Computed values

Compound; Symmetry; System; Functional; Remark; Result; lab value
Janus PtSSe; No. 156; sheet, 2-layer; DFT-PBEsol; doubtful; EA 5.4 eV; -
cubic indium phosphide; No. 216; (110) surface plane, thickness t = 6.2 Å; HSE06@PBE; -; valence band maximum below the vacuum level 5.6 eV; ionisation energy 5.77 eV (single crystal, (110) face, 1x1 surface)